DFT results

| compound | symmetry | method | calculated band gap E_g [eV] |
|---|---|---|---|
| HfZr₂GeO₈ | Amm2 | PBEsol | 2.5 |
| GaBAs₂ | R3m | HSEsol | 0.9 |